Calculations on Pd on Si's site in diamond cubic Si (space group Fd-3m) (charge 0, atom: Si with 3 Si at 2.36 to 2.38 Å and 1 Pd at 2.37 Å, 2.4 Å from the defect) with HSE06 ΔSCF on r²SCAN geometries (remark: such values missed their lab check; the ground state's spin is unsure; one k-point can split like atoms by about 0.3 eV; the frozen core may make Si's shifts 10 to 20% too large) yield a binding-energy shift of the Si 2p photoemission peak from its position in the defect-free material of 0.26 eV.